According to r2SCAN, an O atom (bonded to 2 Ga and 1 Zn; 2.69 Å from the defect) at an O vacancy holding one H (charge -1; as H on metal; the missing O was bonded to 1 In, 2 Ga and 1 Zn; nearest metals Zn at 1.6 Å, In at 2.0 Å, Ga at 2.3 Å, In at 3.2 Å and Ga at 3.4 Å) in InGaZnO<sub>4</sub> in a low-density amorphous state at 5.24 g/cm³ (remark: not checked against measurements; a learned potential made the glass; it may ionize in a larger cell; metals trap two of the electrons, and in HSE06 such forms are almost never as stable as charge +1; without the cell's charged background, about 0.2 eV higher per unit of positive charge; with the core hole its sign may differ) has an initial-state O 1s binding-energy shift (relative to its element's mean in the defect-free film) of -0.10 eV and an initial-state O 1s binding-energy shift (relative to the same atom without the defect) of -0.02 eV.

At the transition-state theory on RPBE//r2SCAN+rVV10 level, the reaction O-AlBr2* + H → O-AlBr* + HBr (ligand's removal by a hydrogen atom; following O-H* + AlBr3 → O-AlBr2* + HBr; the grafted Al is bonded to one O and one OH of the surface) on α-cristobalite SiO<sub>2</sub>(101) slab with 4.9 single Si–OH groups per square nanometer of surface (slab area 1.63 nm² per cell) (remark: not checked against measurements; the products lie above the transition state) shows a log10 of the rate of crossing the barrier in s⁻¹ (from the gas at 1 Torr, per free site, 100 °C) of -2.6, a log10 of the rate of crossing the barrier in s⁻¹ (from the gas at 1 Torr, per free site, 200 °C) of -1.0, a log10 of the rate of crossing the barrier in s⁻¹ (from the gas at 1 Torr, per free site, 300 °C) of 0.0 and a log10 of the rate of crossing the barrier in s⁻¹ (from the gas at 1 Torr, per free site, 400 °C) of 0.7.